Computed values

P substituting for Si at the (101) twin boundary in C54 TiSi₂, 1.24 solutes/nm², a < b < c setting by r²SCAN (remark: the solute's site lies off the boundary plane) => minimum P-Ti distance 2.48 angstrom, minimum P-Si distance 2.53 angstrom, q_Bader(P solute) -1.21 e, additional expansion perpendicular to the boundary plane vs. the clean boundary 0.00 angstrom
TiSi in No. 62, P diffusing interstitially, P at the maximum of the energy profile for [010] diffusion, with 2 Ti and 2 Si as neighbors by r²SCAN => minimum P-Ti distance 2.15 angstrom, minimum P-Si distance 2.24 angstrom, d(P–nearest ideal Ti site) 1.59 angstrom, jump length λ of the phosphorus atom 2.57 angstrom